When the (111) surface of MnSn2S2Cl2 [C2/m] is calculated with r²SCAN+rVV10, the E_surf is 0.33 J/m². When the BiAuTe3Cl(0001) surface [P-3m1, no. 164] is calculated with r²SCAN+D4, the work function φ is 5.95 eV. When AcW4Mo2N9 [Cm] is calculated with r2SCAN meta-GGA, the net magnetization is 0.00 μB/atom. We ran r2SCAN meta-GGA on CuCrHfS4 [Imma, no. 74] and found that its bulk modulus is 92 GPa.